{"formula": "LaAl₃Te₆", "sg": "P2/c", "xc": "r²SCAN+rVV10", "mass density [g/cm3]": 4.96, "E_compound − E_competing phases [meV per atom]": 6, "energy of cohesion [eV atom⁻¹]": 3.91}
{"formula": "GaSnSbSe₅", "sg": "P2₁/m", "xc": "r²SCAN+rVV10", "E_form [eV atom⁻¹]": -0.5}
{"formula": "AuGaHfO₃", "sg": "P2₁/c", "xc": "r2SCAN", "mass density [g/cm3]": 10.22, "E_compound − E_competing phases [meV per atom]": 70, "energy of cohesion [eV atom⁻¹]": 5.96}
{"formula": "SrNb2O5", "sg": "Pmmm", "xc": "r2SCAN", "net spin moment [Bohr magnetons per atom]": 0.0}
{"formula": "Sr₂TiSiO₆", "sg": "P2₁/c", "xc": "r²SCAN+rVV10", "mean atomic volume [Å3/atom]": 13}
{"formula": "LaGa₃N₄", "sg": "I-42m", "case": "spin-restricted", "xc": "r2SCAN", "mean atomic volume [Å3/atom]": 13}
{"formula": "Sr2Y2Se5", "sg": "P21/m", "xc": "r2SCAN", "E_form [eV atom⁻¹]": -2.3}
{"formula": "Zn₄SnO₅", "sg": "Pm", "xc": "r²SCAN+rVV10", "mass density [g/cm3]": 6.14, "E_compound − E_competing phases [meV per atom]": 33, "energy of cohesion [eV atom⁻¹]": 4.04, "density of states at the Fermi level [per eV per atom]": 0.04}